The reaction [C2H5O]* + HfI4 → I* + [C2H5O]HfI3 at a full inhibitor layer of ethanol (bound by EtOH → C2H5O* + ½ H2; 5.7 per nm²) on Ru(0001) (clean surface) (1.57 nm² cell) was studied in optB88-vdW//r2SCAN+rVV10 (remark: not checked against measurements; the separated products may be too high), where its reaction energy to the fully separated products, referenced to the separated reactants equals -0.75 eV.